Calculated properties

Ca3Sn2PbTe6 (space group C2/m), -0.5% biaxial strain parallel to (001) / HSE / cell parameter a 14.25 Å / b 6.367 Å / unit cell dimension c 9.089 Å / density ρ 5.651 g/cm³ / average nearest-neighbor distance ⟨dNN⟩ 3.172 Å / shortest Te nearest-neighbour distance 3.156 Å
Be2Br3Cl (space group P1) / HSE06+D3 / cell parameter a 5.445 Å / b 5.656 Å / unit cell dimension c 6.640 Å / density ρ 2.954 g/cm³ / average nearest-neighbor distance ⟨dNN⟩ 2.101 Å / average bond length from Cl to its 2 closest atoms 2.019 Å
RaAu2Cl6 (space group Immm) / GGA-PBEsol / cell parameter a 5.085 Å / b 6.152 Å / unit cell dimension c 15.81 Å / density ρ 5.589 g/cm³ / average nearest-neighbor distance ⟨dNN⟩ 2.448 Å
Sc3CoIn2 (space group P4/mmm), -1.2% biaxial strain parallel to (110) / GGA-PBEsol / cell parameter a 3.195 Å / unit cell dimension c 11.17 Å / density ρ 6.169 g/cm³ / average nearest-neighbor distance ⟨dNN⟩ 2.850 Å / shortest Co nearest-neighbour distance 2.676 Å / longest center-to-vertex distance in the Co coordination polyhedron 2.715 Å